Calculations on Al3BP3As (Pmm2) (-0.75% biaxial strain in the (001) plane) with PBEsol yield an energy relative to the unstrained cell of 0.994 meV/atom and a mean in-plane stress, positive in tension of -1.162 GPa. With EAM (force field), we obtain for AlNiFeTi (F-43m, No. 216) (ε_biax = +4.5% in the (001) plane, all other strains zero) an energy relative to the unstrained cell of 32.07 meV/atom and a mean in-plane stress, positive in tension of 7.204 GPa. Calculations on AlKSeTe (I2_12_12_1, No. 24) (+2.4% axial strain in the [010] direction) with MACE-MPA-0 (machine-learned potential) yield an energy relative to the unstrained cell of 2.030 meV/atom and a uniaxial stress, positive in tension of 0.823 GPa. Calculations on Ga2SiSe (I-42d, No. 122) (ε_biax = +1% in the (100) plane, all other strains zero) with LDA yield an energy relative to the unstrained cell of 1.935 meV/atom and a mean in-plane stress, positive in tension of 1.452 GPa. Calculations on Al2TeSe4 (I4/m, No. 87) (-3% axial strain along [110] at fixed cross-section) with LDA yield an energy relative to the unstrained cell of 3.626 meV/atom and a uniaxial stress, positive in tension of -1.682 GPa. With r2SCAN+rVV10, we obtain for CuNa4KO2Se (P4/mmm, No. 123) (+1.5% axial strain in the [001] direction) an energy relative to the unstrained cell of 1.243 meV/atom and a uniaxial stress, positive in tension of 1.269 GPa. Calculations on NbLaBa2O6 (I4/m, No. 87) (-1.6% axial strain in the [100] direction) with PBEsol yield an energy relative to the unstrained cell of 1.555 meV/atom and a uniaxial stress, positive in tension of -1.970 GPa. With LDA, we obtain for GaBP2 (P-4m2, No. 115) (+1.6% axial strain along [100] at fixed cross-section) an energy relative to the unstrained cell of 2.795 meV/atom and a uniaxial stress, positive in tension of 3.665 GPa. Calculations on B1 AlN ((001) in-plane biaxial strain of +1.2%) with PET-OMat-S (machine-learned potential) yield an energy relative to the unstrained cell of 3.013 meV/atom and a mean in-plane stress, positive in tension of 4.678 GPa. With vdW-DF3-opt1, we obtain for ordered Mg0.75Cd0.25O (Pmmm, No. 47) (-0.75% axial strain in the [100] direction) an energy relative to the unstrained cell of 0.499 meV/atom and a uniaxial stress, positive in tension of -1.895 GPa. With vdW-DF-C09, we obtain for ordered Mg0.5Hg0.5O (R-3m, No. 166) (-1.2% axial strain in the [0001] direction) an energy relative to the unstrained cell of 2.197 meV/atom and a uniaxial stress, positive in tension of -4.348 GPa. Calculations on Ag2Ga2SeSTe2 (C2) (+0.5% biaxial strain in the (001) plane) with r²SCAN yield an energy relative to the unstrained cell of 0.302 meV/atom and a mean in-plane stress, positive in tension of 0.369 GPa. Calculations on Mg2GeO4 (Fd-3m, No. 227) ((001) in-plane biaxial strain of -1%) with LDA yield an energy relative to the unstrained cell of 2.020 meV/atom and a mean in-plane stress, positive in tension of -3.292 GPa. Calculations on TaBiBa2O6 (C2/m, No. 12) (+1% axial strain in the [001] direction) with PET-OMat-S (machine-learned potential) yield an energy relative to the unstrained cell of 0.765 meV/atom and a uniaxial stress, positive in tension of 1.530 GPa. With PBEsol, we obtain for ordered ZnGe0.5Si0.5N2 (I-4, No. 82) (ε_biax = -3% in the (001) plane, all other strains zero) an energy relative to the unstrained cell of 29.61 meV/atom and a mean in-plane stress, positive in tension of -14.91 GPa. Calculations on YSH (P-6m2, No. 187) ((11-20) in-plane biaxial strain of +0.8%) with PBEsol yield an energy relative to the unstrained cell of 1.218 meV/atom and a mean in-plane stress, positive in tension of 1.768 GPa. With PET-OMat-S+D3(BJ) (machine-learned potential), we obtain for ordered MgSn0.5Ge0.5N2 (Pmn2_1, No. 31) (-1.5% axial strain in the [100] direction) an energy relative to the unstrained cell of 2.104 meV/atom and a uniaxial stress, positive in tension of -3.549 GPa. With PBEsol, we obtain for brownmillerite In2Sr2O5 (Ima2, No. 46) (+0.8% axial strain in the [100] direction) an energy relative to the unstrained cell of 0.313 meV/atom and a uniaxial stress, positive in tension of 0.815 GPa. With PBEsol, we obtain for CsPb2F5 (I4/mmm) (+1.6% uniaxial strain along [100]) an energy relative to the unstrained cell of 1.137 meV/atom and a uniaxial stress, positive in tension of 1.181 GPa. With HSE06+D3(BJ), we obtain for Nb3Te2 (I4/mmm, No. 139) (ε_biax = +2% in the (001) plane, all other strains zero) (remark: doubtful) an energy relative to the unstrained cell of 18.12 meV/atom. With SevenNet-l3i5 (machine-learned potential), we obtain for AlNiGe (F-43m, No. 216) (+0.8% axial strain in the [110] direction) an energy relative to the unstrained cell of 0.251 meV/atom and a uniaxial stress, positive in tension of 0.682 GPa. With r²SCAN, we obtain for Y4Te3S4 (C2/m, No. 12) (shear strain of +2.4% between the [100] and [010] directions) an energy relative to the unstrained cell of 1.202 meV/atom and a shear stress of 0.574 GPa. With HSE06, we obtain for SnCo2Mn (Fm-3m, No. 225) (+3% axial strain in the [110] direction) (remark: doubtful) an energy relative to the unstrained cell of 7.081 meV/atom and a uniaxial stress, positive in tension of 4.160 GPa. Calculations on reidite (ZrSiO4) (I41/a) (+1.6% biaxial strain in the (001) plane) with r²SCAN yield an energy relative to the unstrained cell of 7.615 meV/atom and a mean in-plane stress, positive in tension of 7.574 GPa.